Calculated properties

formula  symmetry  theory  Arrhenius barrier E_act for Cu diffusion in the ideal crystal, by MD with a DFT-corrected force field [eV]  log Dtr (or upper bound) for Cu in the ideal lattice at T = 600 K [log₁₀ of cm²/s]
Cu7Se4  C2/m, no. 12  PET-MAD corrected by r2SCAN, by classical dynamics  0.20  -5.03